DFT results

Si vacancy with added 3 H near the interface of nitrided SiO2 on 4H-SiC(11-20), 2.2 Å into the 4H-SiC from interface 1 by r2SCAN (remark: one site in one model; the defect moves or rebonds away from this site; not checked against measurements) -> binding energy (positive if bound) relative to 3 free H atoms (Fermi level at the VBM of 4H-SiC) 9.97 eV